DFT results

Calculations on a Cl_S center (site 2 of 4) in trigonal W₃S₄Se₂ (space group #156) (site fraction 1/16) with PBE+D3(BJ) yield an a of 3.195 angstrom, a c-axis lattice parameter of 18.48 angstrom, an average bond length at the dopant site (3 nearest neighbors) of 2.524 angstrom and a ΔV/V (per-atom volumes) of -0.035 %.
With DFT-PBEsol, we obtain for a (110) slab of tetragonal InAlN₂ (space group #122) (6.6 Å thick layer) an electron affinity χ of 4.3 eV.